* C7H13N3O3 (P21): HSE calculated band gap 6.32 eV
* monoclinic NaCrTiS4 (Cm, monoclinic): r2SCAN shifted to the HSE06 gap calculated onset above band gap 0.05 eV, onset of direct absorption at 10 per μm 1.37 eV, direct absorption at 589 nm 19 per μm, efficiency of an ideal solar cell 0.5 μm thick by direct absorption 31.4 %
* BaSr2SnN (P4/mmm): r2SCAN+rVV10 plasma frequency 2.96 eV, rms Fermi velocity 3.75 ×10⁵ m/s, resistivity times mean free path 24.2 ×10⁻¹⁶ Ω m², lowest plasma frequency 2.67 eV, highest plasma frequency 3.48 eV, resistivity times mean free path along best axis 22.4 ×10⁻¹⁶ Ω m²
* C3H4N2OS (P21/c): r2SCAN+rVV10 electron density of states mass 4.4 m_e, effective density of conduction states at 300 K 2.3e+20 per cm³, distance to the next conduction band 0.00 eV, hole mass 14 m_e, hole density of states mass 11 m_e, effective density of valence states at 300 K 8.9e+20 per cm³
* rhombohedral Ba2Pd2Ga (R-3m, rhombohedral): r2SCAN+rVV10 permittivity at 633 nm (ε1) -2.2, permittivity at 633 nm (ε2) 6.9
* YSc4Rh5 (P4/mmm): r²SCAN field gradient Vzz (Y) -3.44 ×10²¹ V/m², field gradient's asymmetry (Y) 0.00
* monoclinic Lu2Os2Si2C (C2/m, monoclinic): r²SCAN electrons per atom (filled shells, Lu 5d) 2.2, band centre from the Fermi level (filled shells, Lu 5d) -3.34 eV, electrons per atom (filled shells, Lu 4f) 14, band centre from the Fermi level (filled shells, Lu 4f) -5.03 eV, electrons per atom (filled shells, Os 5d) 6.9, band centre from the Fermi level (filled shells, Os 5d) -3.68 eV
* rhombohedral CsZn2UCl8 (R-3, rhombohedral): r2SCAN+U electron density of states mass 3.8 m_e, effective density of conduction states at 300 K 1.9e+20 per cm³, distance to the next conduction band of its spin 0.03 eV, distance to the conduction bottom of the other spin 0.44 eV, hole density of states mass 29 m_e, effective density of valence states at 300 K 4e+21 per cm³
* cubic ZnIn2Se4 (Fd-3m, cubic): r2SCAN+rVV10 nearest neighbours (Zn–Se) 2.48 Å, nearest neighbours (In–Se) 2.74 Å
* tetragonal Cu2MnBr4 (I-42m, tetragonal): HSE sizes of the largest moments within atomic spheres (Mn) 4.43 μB
* FeNi8Pt2 (C2/m): r²SCAN formation energy -0.09 eV/atom
* monoclinic Zn3Ni2Mn4O12 (C2/c, monoclinic): r2SCAN+U elastic constant (C11) 244 GPa, elastic constant (C12) 144 GPa, elastic constant (C13) 157 GPa, elastic constant (C22) 252 GPa, elastic constant (C23) 152 GPa, elastic constant (C33) 245 GPa